First-principles data

the mean of r²SCAN and BEEF-vdW run on oxygen adsorbed on a single atomic layer of molybdenum on technetium (0001) finished: adsorption energy ΔE_O at θ = 1/4 ML = -4.37 eV, ν(O–surface) at 1/4 ML coverage = 523 1/cm, energy change ΔE for reversing the order of the top two layers beneath an oxygen adlayer = 0.25 eV atom⁻¹
r²SCAN (VASP) run on monolayer V/Ir(111) surface with adsorbed oxygen finished: adsorption energy ΔE_O at θ = 1/4 ML = -6.10 eV, adsorption energy E_ads of the O added between 1/4 and 1/2 ML = -5.29 eV, differential E_ad of O (θ from 1/2 to 1 ML) = -4.06 eV, ν(O–surface) at 1/4 ML coverage = 541 1/cm
kinetic Monte Carlo on PET-MAD (a learned potential) run on O on Ru(0001) exposed to 1 L O2 at 350 K finished: O adatom coverage = 0.29 ML
PET-MAD (a learned potential) run on O2 on Re(0001) at +2% strain, with oxygen at 3/4 ML finished: O2 dissociation barrier height = 0.00 eV, reaction energy for dissociative O2 adsorption = -7.76 eV
r²SCAN (VASP, four layers) run on O/Tc/W/Tc(0001) at +7.5% strain finished: adsorption energy ΔE_O at θ = 1/4 ML = -4.18 eV, adsorption energy E_ads of the O added between 1/4 and 1/2 ML = -3.97 eV, differential E_ad of O (θ from 1/2 to 1 ML) = -2.80 eV, adsorbate-induced work function change at 1/4 ML = 0.14 eV, ν(O–surface) at 1/4 ML coverage = 456 1/cm
DFT (r2SCAN) run on P-decorated Σ9(221) GB of Ir (interstitial position 1) finished: GB segregation energy E_seg per defect = -1.88 eV, excess free volume = 0.664 angstrom, area-specific resistance (ASR) = 0.6869 fΩ m²
DFT (r2SCAN) run on Se-on-Si defect in atomic layer 1 (site 1, next to 4 Si atoms) of the Si/amorphous Ti0.50Si0.50 junction, sample 19 finished: added volume ΔV from the dopant = 9.05 Å³, E_res after dopant removal = 0.00035 eV, abs(ΔV) remaining after removal of the dopant = 0.25 Å³
r²SCAN (VASP, relaxed, spin orbit: False) run on In-on-Si defect in atomic layer 3 (site 2, next to 4 Si atoms) of the Si/amorphous Ni0.50Si0.50 junction, sample 4 finished: segregation energy with respect to a bulk site = -0.414 eV, Φ_Bn shift = 0.147 eV, added volume ΔV from the dopant = 5.72 Å³
PET-MAD (a learned potential) run on Pb migrating at the Si(001)–SiO2 boundary (path Si⁰→Si³⁺→O, model A, entry #1, r(Si–Si) = 2.39 Å, θ(Si–O–Si) = 118°) finished: formation energy referenced to the atom in crystalline Si = 3.32 eV, final-state energy relative to the initial state of the hop = -0.583 eV
r²SCAN (VASP, free layers: 2, k points: 12, layers: 4) run on O* on Au(111) finished: adsorption energy ΔE_O at θ = 1/4 ML = -0.145 eV, adsorbate-induced work function change at 1/4 ML = 0.60 eV, ν(O–surface) at 1/4 ML coverage = 386 1/cm
MP2 (Psi4) run on the insertion of Al(NH2) into H3C-SiH3 finished: insertion activation energy ΔE‡ = 150.81 kJ/mol, net energy change from reactants to products = -97.65 kJ/mol, singlet–triplet separation of the inserting reagent = 227.74 kJ/mol
the mean of r²SCAN and BEEF-vdW run on O on Mo(110) exposed to 30 L O2 at 450 K finished: differential E_ads(O) at final coverage = -3.62 eV, ⟨E_ads(O)⟩ = -3.93 eV
LDA (SIESTA, on a learned potential's structure, single-ζ, transmission mesh ang: 180) run on Ru (10-14) grain boundary with substitutional F at the tight site finished: area-specific resistance (ASR) = 0.7163 fΩ m²
a tunnelling model on HSE06 + spin-orbit coupling run on Sn substituting for Ge at the interface of amorphous Ti0.50(Si,Ge)0.50 on Si0.5Ge0.5 (plane 1, site 4, 2 Ti and 2 Si neighbors, wide sample 5) finished: log₁₀(ρ_c in Ω·cm²) = -8.59
PET-MAD (a learned potential) run on Si(110)/SiO2 interface (model A, -1.2% strain) with Ga hopping along the O–Si⁴⁺–O segment around site 40 (Si–O–Si bond angles: 160°, 117°) finished: formation energy referenced to the atom in crystalline Si = 3.62 eV, final-state energy relative to the initial state of the hop = 1.05 eV
PET-MAD (a learned potential, unrelaxed) run on B for Si in the film (site 12, with 4 Ti and 3 Si as neighbours) at a contact of amorphous Ti0.33Si0.67 on Si, sample 3 finished: segregation energy with respect to a bulk site = -0.863 eV
PET-MAD (a learned potential) run on (10-13) GB in Ru with S and C interstitials at sites 1 and 2 respectively finished: GB segregation energy E_seg per defect = -0.167 eV, boundary energy γ = 0.383 J/m2, excess free volume = 0.920 angstrom
PET-OMATPES (a learned potential) run on Σ17(530) grain boundary in Co (structure 2) with S at interstitial site 1 and B at interstitial site 2 finished: GB segregation energy E_seg per defect = -2.31 eV, boundary energy γ = -0.569 J/m2, excess free volume = 0.530 angstrom
HSE06 + spin-orbit coupling run on substitutional In on Si site 2 (1 Hf and 4 Si neighbors) in layer 2 of the a-Hf0.50Si0.50/Si interface (sample 3) finished: segregation energy with respect to a bulk site = -1.57 eV, Φ_Bn shift = 0.341 eV
OrbMol (a learned potential, on PBE0 structures) run on the insertion of CHCl into H3Si-SiH3 finished: insertion activation energy ΔE‡ = 1.37 kJ/mol, net energy change from reactants to products = -387.79 kJ/mol, singlet–triplet separation of the inserting reagent = 23.38 kJ/mol
r²SCAN (VASP, relaxed) run on Ga-on-Si defect in atomic layer 2 (site 1, next to 4 Si atoms) of the Si/amorphous Ti0.33Si0.67 junction, sample 1 finished: segregation energy with respect to a bulk site = -0.626 eV, Φ_Bn shift = 0.201 eV, added volume ΔV from the dopant = 0.293 Å³
LDA (SIESTA, unrelaxed, basis: double-ζ polarised, transmission mesh ang: 130) run on a Σ17(410) grain boundary in Rh finished: area-specific resistance (ASR) = 0.415 fΩ m²
MP2 (Psi4) run on reaction in which (H3C)2(H3SiO)Si–CF3 eliminates CF2 finished: energy barrier = 1.564 eV, E(products) − E(reactants) = 0.745 eV
PET-MAD (a learned potential) run on C-decorated Cu Σ5(210) grain boundary (one C atom in each of interstitial voids 1, 2 and 3) finished: GB segregation energy E_seg per defect = -0.701 eV, boundary energy γ = -1.39 J/m2, excess free volume = 1.61 angstrom
HSE06 + spin-orbit coupling run on C for Si in the film (site 11, with 7 Ti and 2 Si as neighbours) at a contact of amorphous Ti0.50Si0.50 on Si, sample 7 finished: segregation energy with respect to a bulk site = -0.371 eV, Φ_Bn shift = 0.0432 eV
PET-MAD (a learned potential) run on Σ5(210) grain boundary in Ir with O in hole 2 and F for its roomy atom and B for its tight atom, in a 2-fold cell finished: GB segregation energy E_seg per defect = -0.84 eV, boundary energy γ = 0.163 J/m2, excess free volume = 1.35 angstrom
LDA (SIESTA, relaxed, single-ζ) run on Σ5(210) grain boundary in cobalt with boron segregated to interstitial site 1 finished: area-specific resistance (ASR) = 0.4965 fΩ m²
PET-MAD (a learned potential) run on a Σ11(113) grain boundary in Cu with S in hole 1, in a 2-fold cell finished: GB segregation energy E_seg per defect = 0.0476 eV, boundary energy γ = 0.383 J/m2, excess free volume = 0.997 angstrom
PET-MAD (a learned potential, unrelaxed) run on substitutional B on Si site 2 (2 Ge and 2 Si neighbors) in layer 3 of the a-Ti0.62(Si,Ge)0.38/Si0.5Ge0.5 interface (sample 1) finished: segregation energy with respect to a bulk site = 0.0456 eV
r²SCAN (VASP, relaxed, arrangements: 3, mesh: 4) run on carbon migration along Ge-Si¹⁺-O with germanium in place of Si⁰ in model C of the Si(110)/SiO2 interface (entry 47: Si-Si distance 2.35 Å, Si-O-Si angle 141°) at an applied strain of -2.0% finished: formation energy referenced to the atom in crystalline Si = 1.88 eV, final-state energy relative to the initial state of the hop = 1.97 eV
r²SCAN (our DFT code, on a learned potential's structure) run on Σ = 5 (310) grain boundary in tungsten with a substitutional Si solute occupying the roomy site finished: area-specific resistance (ASR) = 2.217 fΩ m²
PET-MAD (a learned potential) run on O2 on a monolayer of Cu on Pt(111), with oxygen at 1/2 ML finished: O2 dissociation barrier height = 0.00 eV, reaction energy for dissociative O2 adsorption = -2.55 eV